Calculated properties

Q: What does HSE06+D3(BJ) give for triclinic C12H11Cl3CoN6 (P-1, triclinic) (at p = 0.5 GPa)?
A: The largest local magnetic moment (spin contribution) is 2.628 μ_B.

Q: What does r²SCAN give for A-type gadolinium oxide?
A: The largest local magnetic moment (spin contribution) is 6.752 μ_B.

Q: What does HSE06 give for cubic NbFePb2O6 (Fm-3m, cubic) (remark: not the ground state)?
A: The largest local magnetic moment (spin contribution) is 4.239 μ_B.
In the lab, PbFe0.5Nb0.5O3 (alloy, rhombohedral perovskite, R3) shows an ordered moment of 0.8 μB (polycrystal, for Fe, 77 K, neutron diffraction).

Q: What does HSE12s give for trigonal Pu2O2Se (P-3m1, trigonal)?
A: The largest local magnetic moment (spin contribution) is 4.363 μ_B.